First-principles data

With HISS, we obtain for oxygen vacancy near the a-Al$_2$O$_3$/a-SiO$_2$ interface (at a depth of 0.1 Å in amorphous SiO$_2$ from interface 2, with 1 Al and 1 Si nearest neighbors) (remark: one site in one model; a nearby site is lower; a lower state of another sort isn't counted; includes a wider rearrangement of the stack; not converged with the cell's size; the same calculation in HSE06 missed its lab check) a trap energy E$_T$ − E$_V$ for the +2/0 transition, with respect to the a-Al$_2$O$_3$ valence band of 2.38 eV.